First-principles data

GGA-PBEsol run on ordered Lu2P0.5As0.5Bi (space group No. 10) finished: calculated energy gap = 0.00 eV
HSE run on MgLa2FeS6 (magnesium lanthanum iron sulfide) (space group No. 148) finished: calculated energy gap = 0.00 eV
B3LYP run on Bi4As2Se3 (space group No. 164), -2% uniaxial strain parallel to [1-100] (remark: doubtful: the k-points may have missed a band edge, or a crossing of bands) finished: calculated energy gap = 1.19 eV
GAM run on ScBiAs2O8 (space group Pnc2) finished: calculated energy gap = 3.16 eV
r2SCAN+D4 run on CuSeO3 (space group No. 2), pressure: 8 GPa (remark: not the ground state) finished: calculated energy gap = 0.56 eV [experimental value: CuSeO3 (phase not stated) at ambient pressure: band gap = 3.9 eV]
DFT-LDA run on ScInSe2 (scandium indium selenide) (space group No. 8) finished: calculated energy gap = 0.00 eV
HSE run on In2Ga3AsP4 (space group R3m) finished: calculated energy gap = 1.06 eV
WC run on In2AlAs2Sb (space group I-4m2), at 6 GPa finished: calculated energy gap = 0.33 eV